Within rev-vdW-DF2, Fe7Ru (space group P-6m2) (under 4 GPa) (remark: doubtful) is found to have a mean density of states in a window of roughly ±0.2 eV centred on E_F of 1.161 states/eV per atom. Within GGA-PBE, HfNbC2 (space group P4/mmm) is found to have a mean density of states in a window of roughly ±0.2 eV centred on E_F of 0.296 states/eV per atom and an avg. Fermi velocity v_F of 7.130 10⁵ m/s. Ti3Ru2Al3 (space group Pmm2) (+0.8% [100] uniaxial strain) was studied in r²SCAN, where its mean density of states in a window of roughly ±0.2 eV centred on E_F equals 0.597 states/eV per atom, its DOS spin polarization near E_F equals 2.37 % and its highest spin moment of any atom equals 0.822 Bohr magnetons. fluorite-type LuH2 (space group Fm-3m) was studied in GGA-PBE, where its mean density of states in a window of roughly ±0.2 eV centred on E_F equals 0.189 states/eV per atom and its avg. Fermi velocity v_F equals 7.295 10⁵ m/s.